[PET-OMat-S (machine-learned potential)] Pd₂Au₃Sn₂ [No. 12]: volume = 19 Å³/atom
[r2SCAN] PdPtNi₃ [No. 6]: volume = 13 Å³/atom